Computed values

1. VMo3Se8 (space group Imm2): r²SCAN+rVV10 formation energy -0.75 eV per atom
2. SnZnO2 (space group P4mm): vdW-DF formation energy -1.38 eV per atom
3. NaRu3Si2 (space group P6/mmm): PBEsol formation energy -0.01 eV per atom
4. Ba2HgZnO4 (space group P2): PBE formation energy -1.72 eV per atom
5. Sr4Te3Se (space group Pm-3m): PBEsol formation energy -1.79 eV per atom
6. Hf3Si3N8 (space group R3): rev-vdW-DF2 (remark: doubtful: it includes the strain energy of another functional's geometry) formation energy -1.38 eV per atom
7. BiMnSe3 (space group C2/m): LDA (remark: doubtful: it includes the strain energy of another functional's geometry) formation energy -0.21 eV per atom
8. Cu4CoPtNi2 (space group P4/mmm): PBE (remark: doubtful: it includes the strain energy of another functional's geometry) formation energy 0.06 eV per atom
9. Sc2TaNbN4 (space group P-6m2), P-6m2 chemical order, 20% hetero-pairs: RPBE (remark: doubtful: it includes the strain energy of another functional's geometry) formation energy -1.50 eV per atom
10. SrZrTe3 (space group P63/mmc): PBEsol (remark: doubtful: it includes the strain energy of another functional's geometry) formation energy -1.07 eV per atom
11. Sc2In3BN6 (space group Cm): WC (remark: doubtful: it includes the strain energy of another functional's geometry) formation energy -0.75 eV per atom
12. In4Al2B2Sb3As5 (space group Pm): LDA formation energy 0.02 eV per atom
13. LaLuO3 (space group P3m1): MACE-MPA-0 (machine-learned potential) formation energy -3.62 eV per atom
14. Pb4FeRuTa2O12 (space group I4/mmm): optB86b-vdW (remark: doubtful: it includes the strain energy of another functional's geometry) formation energy -1.94 eV per atom
15. VWO5 (space group I4mm): PBE (remark: doubtful: it includes the strain energy of another functional's geometry) formation energy -2.11 eV per atom
16. PbBi2Te4 (space group I-4m2): SCAN (remark: doubtful: it includes the strain energy of another functional's geometry) formation energy -0.11 eV per atom [measured: PbBi2Te4 (R-3m): formation enthalpy = -150 kJ/mol]
17. TiTaSi2 (space group Pm): PBE formation energy -0.39 eV per atom
18. VOs3B4 (space group Cmcm): PBE formation energy -0.21 eV per atom
19. WHfTe4, sheet: r2SCAN (remark: doubtful: it includes the strain energy of another functional's geometry) formation energy -0.37 eV per atom
20. In2B4N5As (space group Cm): r²SCAN+rVV10 formation energy -0.49 eV per atom
21. Bi4SSeTe4 (space group C2/m): r2SCAN (remark: doubtful: it includes the strain energy of another functional's geometry) formation energy -0.32 eV per atom
22. Nb2Cu (space group P4/mmm): PBE formation energy 0.63 eV per atom
23. CuFeTa2O7 (space group C2): TPSS (remark: doubtful: it includes the strain energy of another functional's geometry) formation energy -2.00 eV per atom
24. Sc2PCl (space group Fmmm): AM05 (remark: doubtful: it includes the strain energy of another functional's geometry) formation energy -1.14 eV per atom
25. BiSb3S6 (space group R3m): LAK (remark: doubtful: it includes the strain energy of another functional's geometry) formation energy -0.23 eV per atom
26. HfZr2SnO8 (space group I-4): PBE (remark: doubtful: it includes the strain energy of another functional's geometry) formation energy -2.92 eV per atom
27. WNb3S7Se (space group P3m1): LDA (remark: doubtful: it includes the strain energy of another functional's geometry) formation energy -1.13 eV per atom
28. MgInB2C2 (space group Pmm2): rSCAN (remark: doubtful: it includes the strain energy of another functional's geometry) formation energy 0.29 eV per atom
29. ScAuSTe (space group Pmm2): PBEsol formation energy -0.91 eV per atom
30. TaAsCl (space group P-6m2): r2SCAN (remark: doubtful: it includes the strain energy of another functional's geometry) formation energy -0.50 eV per atom
31. Sc2Ge2Te5 (space group P-3m1): PBE (remark: doubtful: it includes the strain energy of another functional's geometry) formation energy -0.67 eV per atom
32. Sr2HfZrO6 (space group P4/mmm): PBE (remark: doubtful: it includes the strain energy of another functional's geometry) formation energy -3.27 eV per atom